Simulation summary

HSE run on tetragonal YAu₂Ga₂ (I4/mmm), Al atom occupying a Ga lattice site, on 1 of 10 sublattice sites (remark: doubtful: it includes the strain energy of another functional's geometry) finished: substitution energy = -0.28 eV